Computed values

Task: estimate the PBEsol result for the band of the rock of CH3 bonded to Si (18 modes per cell) on CH<sub>3</sub>/Si(111) at 1 ML coverage (one CH<sub>3</sub> atop each surface Si) (in-plane cell area of 1.2 nm²) (remark: not checked against measurements; rough, from few k-points).
Answer: infrared band strength per cell, summed over the two in-plane axes 3500 km/mol

Q: What does scalar-relativistic r²SCAN give for a pair of neutral Li and Te atoms in vacuum (lithium projectile, tellurium target at rest, energies in the laboratory system, classical scattering by the repulsive branch of the lowest state identified) (remark: not checked against measurements)?
A: The nuclear stopping power per unit atomic number density at 105 eV is 23.4 eV Å², the nuclear stopping power per unit atomic number density at 316 eV is 37.2 eV Å², the nuclear stopping power per unit atomic number density at 1054 eV is 51.7 eV Å² and the nuclear stopping power per unit atomic number density at 3163 eV is 61.7 eV Å².

Q: What does r²SCAN give for an O atom (bonded to 3 In and 1 Zn; 3.05 Å from the defect) at interstitial H (charge +1; as a hydroxyl; nearest metals Zn at 2.3 Å, In at 2.6 Å, In at 2.6 Å, Zn at 2.6 Å and In at 3.0 Å) in amorphous InGaZnO_x (In/Ga/Zn molar ratio 4/2/3) (remark: such values missed their lab check; a learned potential made the glass; the structure isn't a minimum in HSE06; includes a lasting rearrangement of the glass)?
A: The ¹⁷O quadrupole coupling constant (C_Q) is 3.55 MHz and the EFG asymmetry parameter η is 0.12.

Q: What does rev-vdW-DF2//r²SCAN+rVV10 give for the reaction [C4H9S]* + Hf(NMe2)4 → NMe2* + [C4H9S]Hf(NMe2)3* (Hf(NMe2)4 = tetrakis(dimethylamido)hafnium) at a full inhibitor layer of diethyl sulfide (bound by Et2S → C4H9S* + ½ H2; 2.7 per nm²), less one molecule per cell, on bare (111) face of copper (A = 1.48 nm² per cell) (remark: not checked against measurements)?
A: The E<sub>TS</sub> − E(separated reactants) is 0.89 eV, the activation barrier relative to the adsorbed state is 1.74 eV and the reaction energy from the separated reactants to the adsorbed products is 0.49 eV.

Task: estimate the ωB97M-V//r²SCAN+rVV10 result for C<sub>2</sub>H<sub>4</sub>/a-SiO<sub>2</sub> with 4.1 surface Si-CH<sub>3</sub> groups per nm² (adsorbed without dissociation, 0.69/nm²) (remark: not checked against measurements; one small patch, and a learned potential made the glass; at best metastable, as a reacted form is lower in r2SCAN+rVV10).
Answer: E<sub>ad</sub> (negative values indicate attraction to the surface) -0.35 eV

Task: estimate the one-shot HSE06 on r²SCAN+rVV10 orbitals and geometries result for a freestanding (01-12)-oriented α-Al<sub>2</sub>O<sub>3</sub> (corundum structure, R-3c) film 8 cation layers thick (top and bottom surfaces each with 3 H<sub>2</sub>O added per 24 Å², Miller indices of the 4.8 × 4.8 × 13.0 Å cell) (remark: not checked against measurements; some molecules are loosely bound and turn easily; sensitive to the arrangement of H; the k-mesh can miss a band edge).
Answer: mean electron affinity χ of the two faces, referenced to the bulk conduction band minimum -1.04 eV

Task: estimate the HSE06 result for an O vacancy near the interface between monoclinic HfO<sub>2</sub>(001) and amorphous SiO<sub>2</sub>, HfO<sub>2</sub> on top (d = 1.7 Å from interface 2 into the monoclinic HfO<sub>2</sub> layer, site with 3 Hf nearest neighbours) (remark: one site in one model; shallow levels aren't counted).
Answer: most stable charge state for E<sub>F</sub> at the valence band maximum of monoclinic HfO<sub>2</sub> 2 e and most stable charge state with the Fermi level at the conduction-band minimum of monoclinic HfO<sub>2</sub> -2 e

Q: What does RPBE//rev-vdW-DF2 give for the reaction CHNH* → HCN* + H* on Si-terminated hexagonal MoSi2(10-11) (remark: not checked against measurements)?
A: The reaction energy for separately adsorbed reactants and products is 0.17 eV.